First-principles data

crystal & case & functional & remark & energy of the crystal that it was cut from relative to the bulk monoclinic (P21/c) phase [meV per cation] \\
\hline
free-standing ZrO$_{2}$ slab (parent phase: tetragonal P42/nmc, orientation: (110), cation layers: 2) & indices referred to a 3.6 × 3.6 × 5.2 Å cell, in-plane lattice parameters optimized, as-cut areas used, clean surfaces, symmetry-constrained & LDA on r2SCAN+rVV10 geometries & not checked against measurements & 54.7 \\
substrate-free HfO$_{2}$ film 8 cation layers thick, cut parallel to the (110) plane of the cubic Fm-3m crystal & 3 H$_{2}$O adsorbed on each surface per 36 Å² cell & one-shot HSE06 on r2SCAN+rVV10 orbitals and geometries & not checked against measurements & 238.1 \\
a free-standing (011) film of 4 cation layers cut from polar orthorhombic (Pca21) Hf0.5Zr0.5O2 & polar axis c, Hf and Zr in alternate planes, bare & r2SCAN on r2SCAN+rVV10 geometries & not checked against measurements & 54.6 \\